Computed values

formula & case & functional & remark & reduction of the lattice thermal conductivity at 300 K [%] & added thermal resistivity at 300 K [m K/kW] \\
\hline
3C-SiC & As_i center, q = +5, defect density 1×10²⁰ cm⁻³, without phonon-carrier scattering & r2SCAN + T-matrix and Boltzmann transport & this method missed its lab check on dopants that give free carriers; the defect's scattering is probably a little low; may not be converged in the phonon mesh & 62 & 3.2 \\